Calculated properties

We ran PBEsol on GeSb2S2Te2 (Cm) and found that its volume is 28.0 Å³/atom. When YN (Fm-3m) (on the lattice of LaN) is calculated with PBE, the calculated direct gap Eg,dir is 1.003 eV. We ran BLYP on PtCu5Al2 (R-3m) and found that its N(E) within ~0.2 eV of EF is 0.258 states/eV per atom. When HgPbO3 (R32) (+1% biaxial strain parallel to (0001)) is calculated with PBEsol, the volume is 15.0 Å³/atom.